Within r2SCAN+rVV10, Li3As in P63/mmc is found to have an energy to give off solid As of 3.26 eV per As atom.
Within r2SCAN+rVV10, AcAs in Fm-3m is found to have an energy to give off solid As of 3.56 eV per As atom.
LiSrLaAs2 in P63mc was studied in r2SCAN+rVV10 (remark: the crystal is unstable), where its energy to give off solid As equals 3.49 eV per As atom.